| Crystal | Space group | Case | Theory | Remark | Substitution energy E_sub [eV] |
|---|---|---|---|---|---|
| MgSc5 | P-6m2 | Lu substituting for Sc (site 1 of 3), 1 in 20 | BEEF-vdW | doubtful: it includes the strain energy of another functional's geometry | 0.08 |
| RbMnI₃ | P6₃/mmc | aluminum incorporated on the manganese sublattice, 1 out of 6 | r²SCAN | - | 1.50 |
| NiSi2 | I4/mmm | Mn substituting for Ni, under -0.75% of biaxial strain in the (001) plane, 1 in 8 | LDA | - | -0.17 |
| AlB₂P₃ | P3m1 | selenium incorporated on the phosphorus sublattice (site 4 of 6), 1 out of 18 | TM | doubtful: it includes the strain energy of another functional's geometry | 0.61 |
| antiperovskite Ca₃SnO | - | chlorine incorporated on the tin sublattice, 1 out of 7 | vdW-DF-cx | - | 1.10 |
| Cu3Au-type Pd₃Sn | - | aluminum incorporated on the palladium sublattice, 1 out of 24 | GGA-PBEsol | - | -0.50 |
| Na₂AuSn₃ | P6₃/mmc | cadmium incorporated on the sodium sublattice (6-fold site), 1 out of 8 | r²SCAN | - | 1.23 |
| Sr5Au2Ga | Fmmm | Cd substituting for Ga, 1 in 4 | MACE-MPA-0 (machine-learned potential) | - | 0.07 |